[ωB97X-D3(BJ)] transition state of the gas-phase ligand exchange MoHCp(CO)3 + Zn(C2H5)2 → Mo(C2H5)Cp(CO)3 + ZnH(C2H5), reaction path with spin multiplicity 1: distance between the Zn and H atoms of the bond being made = 1.60 angstrom, MBO of the forming Zn–H bond = 0.76